Calculated properties

Calculations on Sc₂BiSe (scandium bismuth selenide) in R3m, rhombohedral with LDA (VWN) yield a D(E) averaged from about 0.2 eV below to about 0.2 eV above E_F of 0.675 states/eV per atom and a mean Fermi velocity ⟨v_F⟩ of 3.006 10⁵ m/s.
With DFT (PBEsol), we obtain for AgAu6In2 in C2/m a D(E) averaged from about 0.2 eV below to about 0.2 eV above E_F of 0.299 states/eV per atom.
Calculations on intermetallic V₂Pt₃ in Immm, orthorhombic (4.5 GPa) with DFT (PBEsol) yield a D(E) averaged from about 0.2 eV below to about 0.2 eV above E_F of 0.799 states/eV per atom.
Calculations on SrRh2S6 in P-31m with DFT (r2SCAN) yield a D(E) averaged from about 0.2 eV below to about 0.2 eV above E_F of 0.414 states/eV per atom.
Calculations on Au₃TaTe₄ (gold tantalum telluride) in P4̄2m, tetragonal ((001) biaxial strain, ε = +1%) with optB88-vdW yield a D(E) averaged from about 0.2 eV below to about 0.2 eV above E_F of 0.100 states/eV per atom.
Calculations on Nb3WCo2Ge3 in Amm2 with DFT (r2SCAN) yield a D(E) averaged from about 0.2 eV below to about 0.2 eV above E_F of 0.483 states/eV per atom, a spin polarization ratio near the Fermi energy of 8.63 % and a largest on-site spin moment of 0.682 μ_B.
With TPSS, we obtain for Ca₃IrO₆ (calcium iridium oxide) in Fm3̄m, cubic a D(E) averaged from about 0.2 eV below to about 0.2 eV above E_F of 0.362 states/eV per atom, a spin polarization ratio near the Fermi energy of 13.68 % and a largest on-site spin moment of 1.284 μ_B.
Calculations on intermetallic Zr₃Ga₄ in Immm, orthorhombic ((001) biaxial strain, ε = +1%) with DFT (r2SCAN) yield a D(E) averaged from about 0.2 eV below to about 0.2 eV above E_F of 0.425 states/eV per atom, an E(ε) − E(0) of 2.788 meV atom⁻¹ and a ⟨σ_∥⟩ (tension positive) of 2.489 GPa.
Calculations on Nb in Fd-3m with HISS yield a D(E) averaged from about 0.2 eV below to about 0.2 eV above E_F of 0.737 states/eV per atom, a shear modulus (VRH average) of 47.54 GPa, an isotropic Young's modulus in the Voigt–Reuss–Hill (VRH) scheme of 131.9 GPa, an energy relative to bcc of 96.93 meV atom⁻¹, a Poisson's ratio ν_H in the Hill approximation of 0.387 and a polycrystalline longitudinal sound velocity of 5.561 km/s. Experiment gives Nb (Im-3m) a Poisson's ratio of 0.38. Experiment gives Nb (bcc, Im-3m) a shear modulus of 38 GPa, a Young's modulus of 110 GPa (294 K) and a longitudinal speed of sound of 5100 m/s, or 5.1 km/s (293 K).
Calculations on Ti₃Te (titanium telluride) in Pm3̄n, cubic (uniaxially strained by +2% along [001]) with hybrid DFT (HSE06) yield a D(E) averaged from about 0.2 eV below to about 0.2 eV above E_F of 1.057 states/eV per atom, an E(ε) − E(0) of -0.426 meV atom⁻¹ and a uniaxial normal stress (compression negative) of 1.042 GPa.
With OFR2, we obtain for Y4RhTe3 in Cmmm a D(E) averaged from about 0.2 eV below to about 0.2 eV above E_F of 0.710 states/eV per atom.
Calculations on FeB2 in P6/mmm with WC yield a D(E) averaged from about 0.2 eV below to about 0.2 eV above E_F of 0.775 states/eV per atom, a mean Fermi velocity ⟨v_F⟩ of 2.854 10⁵ m/s, a spin polarization ratio near the Fermi energy of -56.86 % and a largest on-site spin moment of 0.614 μ_B.
Calculations on HfTi₂C₂ (hafnium titanium carbide) in P3m1, trigonal with DFT (PBEsol) yield a D(E) averaged from about 0.2 eV below to about 0.2 eV above E_F of 0.367 states/eV per atom.
With PBEsol+SOC, we obtain for TiMnInC in P63mc a D(E) averaged from about 0.2 eV below to about 0.2 eV above E_F of 0.816 states/eV per atom, a largest on-site spin moment of 2.454 μ_B and a max. abs. orbital moment on a single atom of 0.013 μ_B.
Calculations on PdCo2Pt5Ni2 in P2/m with DFT (PBEsol) yield a D(E) averaged from about 0.2 eV below to about 0.2 eV above E_F of 1.181 states/eV per atom, a spin polarization ratio near the Fermi energy of -46.94 %, a shear modulus (VRH average) of 104.0 GPa, an isotropic Young's modulus in the Voigt–Reuss–Hill (VRH) scheme of 274.1 GPa, a largest on-site spin moment of 1.927 μ_B and a Poisson's ratio ν_H in the Hill approximation of 0.318.
With WC, we obtain for TiPdSi₂ (titanium palladium silicide) in P4/mmm, tetragonal ((001)-plane biaxial strain: +2%, cell clamped out of plane) a D(E) averaged from about 0.2 eV below to about 0.2 eV above E_F of 0.506 states/eV per atom and a mean Fermi velocity ⟨v_F⟩ of 4.277 10⁵ m/s.
Calculations on intermetallic TiMn₂Fe₅ in I4/mmm, tetragonal with DFT (PBEsol) (remark: doubtful) yield a D(E) averaged from about 0.2 eV below to about 0.2 eV above E_F of 1.078 states/eV per atom, a spin polarization ratio near the Fermi energy of -11.07 %, a largest on-site spin moment of 1.415 μ_B, a magnetocrystalline anisotropy energy (positive for an easy axis) of 0.089 meV atom⁻¹, a MCA energy density (+ easy axis, − easy plane) of 1.305 MJ/m³ and an orbital part of the moment on the most strongly magnetic element of 0.043 μ_B.
With vdW-DF2, we obtain for intermetallic Sc₅Pt₄Li in P4/mmm, tetragonal ((001)-plane biaxial strain: -2.4%, cell clamped out of plane) a D(E) averaged from about 0.2 eV below to about 0.2 eV above E_F of 0.833 states/eV per atom.
With PBEsol+SOC, we obtain for LaRu₂SiP in I4mm, tetragonal a D(E) averaged from about 0.2 eV below to about 0.2 eV above E_F of 0.441 states/eV per atom.
With PBEsol+SOC, we obtain for Tm2O2Se in P-3m1 a D(E) averaged from about 0.2 eV below to about 0.2 eV above E_F of 2.873 states/eV per atom, a largest on-site spin moment of 1.535 μ_B and a max. abs. orbital moment on a single atom of 2.560 μ_B.
Calculations on intermetallic Pd₅ZnBi in P4/mmm, tetragonal ((001) biaxial strain, ε = +3%) with hybrid DFT (HSE06) (remark: doubtful) yield a D(E) averaged from about 0.2 eV below to about 0.2 eV above E_F of 0.266 states/eV per atom.
Calculations on intermetallic MnFe₇ in Fm3̄m, cubic with HSE12s yield a D(E) averaged from about 0.2 eV below to about 0.2 eV above E_F of 0.512 states/eV per atom, a spin polarization ratio near the Fermi energy of -64.25 % and a largest on-site spin moment of 4.152 μ_B.
Calculations on delta-Al₃Ni₂ (shear strain of +0.75% between the [11̄00] and [0001] directions) with hybrid DFT (HSE06) yield a D(E) averaged from about 0.2 eV below to about 0.2 eV above E_F of 0.203 states/eV per atom.
Calculations on intermetallic SrNiPb₂ in Cmcm, orthorhombic (1.5 GPa) with vdW-DF-cx yield a D(E) averaged from about 0.2 eV below to about 0.2 eV above E_F of 0.592 states/eV per atom.